Within HSE06, H_i near HfO2/In-terminated InAs(001) (0.8 Å into the amorphous HfO2 from interface 1, the upper cation-terminated (001) face of InAs against HfO2, bonded to 1 O at charge +1, bonded to 1 Hf + 1 In at charge -1) (remark: one site in one model; one charge is only metastable; this method missed its lab check) is found to have a transition level above valence band of InAs (+1/-1) of 1.32 eV, a transition level below conduction band of InAs (+1/-1) of -1.08 eV, a transition level above valence band of amorphous HfO2 (+1/-1) of 3.75 eV and a transition level below conduction band of amorphous HfO2 (+1/-1) of 1.81 eV.
V_As near the Al2O3/InAs(001) interface (In-terminated InAs) (2.0 Å into the InAs from interface 1, the upper cation-terminated (001) face of InAs against Al2O3, at a site bonded to 4 In) was studied in HISS (remark: one site in one model; one charge is only metastable; a nearby site is lower; a lower state of another sort isn't counted; includes a wider rearrangement of the stack; the defect moves or rebonds away from this site; not converged with the cell's size; the same calculation in HSE06 missed its lab check), where its transition level above valence band of InAs (+1/-1) equals 1.36 eV.